With PBE+rVV10L, we obtain for NbMo2S3Se3 (space group P3m1) (+2.25% biaxial strain in the (0001) plane, other dimensions held) a density of states within about 0.2 eV of the Fermi level of 0.302 states/eV per atom.